Computed values

- bilayer of HfSSe (Se-Hf-S from the bottom) on HfSSe (S-Hf-Se from the bottom) in AbC BcA stacking, bottom-up stacking notation, uppercase anions: optB86b-vdW (remark: not checked against measurements; sensitive to the choice of valence shells) energy relative to AbC AbC stacking 27.79 meV per unit cell, interlayer spacing between the facing atomic planes 3.203 Å
- a parallel bilayer of CdI2-type ZnBr2 on ZrSe2 in AbC BcA stacking, sites lettered from the bottom, anions in capitals, strained to a common lattice: LDA (remark: not checked against measurements; rough, as the gap is nearly or fully closed) energy relative to AbC AbC stacking 17.90 meV per unit cell, interlayer spacing between the facing atomic planes 3.099 Å, electrostatic potential step (vacuum above minus below) 74.8 mV, interlayer shear mode of rigid layers 11.6 cm-1, interlayer breathing mode of rigid layers 30.5 cm-1
- parallel bilayer MgCl₂/PtS₂ with MgCl₂ uppermost, stacked AbC CaB, stacking sequence read from the bottom up, capital letters denote anions, lattice-matched by strain: HSE06-D3(BJ) on r2SCAN+rVV10 geometries (remark: not checked against measurements; sensitive to the layer spacing, which this method didn't relax) energy relative to AbC AbC stacking 83.28 meV per unit cell
- HfS₂ under PtSSe (Se-Pt-S from the bottom), AbC CaB-stacked bilayer, stacking sequence read from the bottom up, capital letters denote anions, lattice-matched by strain: r2SCAN+rVV10 (remark: not checked against measurements) energy relative to AbC AbC stacking 75.82 meV per unit cell, interlayer spacing between the facing atomic planes 3.714 Å, electrostatic potential step (vacuum above minus below) -645.8 mV
- a parallel bilayer of CdI2-type ZnI2 in AbC BcA stacking, sites lettered from the bottom, anions in capitals: rev-vdW-DF2 (remark: not checked against measurements; sensitive to the choice of valence shells) energy relative to AbC AbC stacking 5.88 meV per unit cell, interlayer spacing between the facing atomic planes 3.521 Å